Simulation summary

Formula	Symmetry	System	Functional	Remark	Result
Ga3 Rh1 Sr1	No. 107	-	r2SCAN meta-GGA	-	DOS within ~0.2 eV of EF 0.496 states/eV per atom; direction-averaged Drude plasma frequency 5.406 eV; in-plane Drude plasma frequency 5.775 eV; Drude plasma frequency for light polarized along c 4.579 eV; orientation-averaged ρλ product 11.54 10⁻¹⁶ Ω m²; (ρλ)_ab 10.04 10⁻¹⁶ Ω m²
Ag2 O6 P1 V1	No. 12	4 GPa	DFT (PBEsol)	without LO-TO splitting	highest phonon wavenumber at q = 0 (without LO–TO splitting) 1050 cm^-1